Calculated properties

Crystal & Symmetry & System & Theory & Remark & Result & experimental value \\
\hline
Sb2Ge3O9 & P63/m & sheet, 1 layer & r2SCAN+D3(BJ) & - & VBM depth below vacuum 6.66 eV & - \\
ScS & Immm & - & DFT-PBEsol & - & lattice parameter a 3.641 Å; b-axis lattice constant 3.644 Å; lattice constant c 5.155 Å; ρ_calc 3.740 g/cc; average nearest-neighbor distance 2.576 Å; average distance between Sc and its 6 nearest neighbours 2.576 Å & ScS (Fm-3m): density = 3.59 g/cm³ (pycnometry) \\
alpha-Bi & - & (0001) facet, 11.6 Å film & DFT (LDA) & doubtful: it includes the strain energy of another functional's geometry & E_surf 0.32 J/m^2 & Bi (phase not stated): mean surface energy = 0.5 J/m² (513 K) \\
HfS3 & - & two-dimensional crystal & DFT-PBEsol & - & electron affinity (EA) 4.94 eV & - \\
CSi2 & P-3m1 & (10-10) facet, 5.5 Å film & rev-vdW-DF2 & doubtful: it includes the strain energy of another functional's geometry & E_surf 1.53 J/m^2 & - \\
SiC & P63/mmc & neutral V_Si, 48-atom cell, Si-rich & SevenNet-0 (machine-learned potential) & - & defect formation energy 1.03 eV & - \\
Ge5Si7 & P3m1 & neutral V_Ge (site 1 of 5), 36-atom cell, Ge-rich & DFT-r2SCAN & doubtful: it includes the strain energy of another functional's geometry & defect formation energy 3.99 eV & - \\
TiTaAl4 & Imma & neutral Ti_Ta, 24-atom cell & DFT-PBEsol & - & average outward displacement of the defect's nearest neighbors -0.009 Å; displacement d_max of the most displaced host atom 0.018 Å & - \\